[In(C6H5O7)(H2O)4] dissolved in water, capped octahedral, singlet, ligand bound by 1 alcohol O and 2 carboxyl O, protonated at carboxyl O; ligand, in any protonation state: citrate
functional: B3LYP-D4/C-PCM with 12 explicit outer waters
mean bond length from In to the ligand's alcohol O: 2.182 Å
avg. d(In–O_carboxyl): 2.235 angstrom
average In–OH₂ bond length: 2.276 angstrom
hydrogen-bond number NHB (donor: solute, acceptor: outer waters): 8
number of solute–outer water hydrogen bonds with the solute as acceptor: 7